formula; space group; method; formation energy [eV/atom]
InAl4BP6; Cm, monoclinic; PET-MAD-S 1.6 (machine-learned potential); -0.5